Calculated properties

crystal & space group & case & functional & result & expt. \\
\hline
InRhTiO5 & P-1 & - & DFT (r2SCAN) & volume 11.6 A^3/atom & - \\
CdSnAs & R-3m & start: HSE06 & G₀W₀@HSE06 with spin-orbit coupling & energy margin of the class assignment at the G0W0 level 0.14 eV & - \\
P2S5 & P31m & - & r2SCAN+rVV10 & density 2.01 g/cc; energy above the convex hull of competing phases 62 meV/atom; energy of cohesion 3.36 eV/atom & P2S5 (P-1): density = 2.03 g/cm³ (given as relative density) \\
La4As3 & I-43d & (321) surface & DFT (r2SCAN) & surface energy 0.95 J m-2 & - \\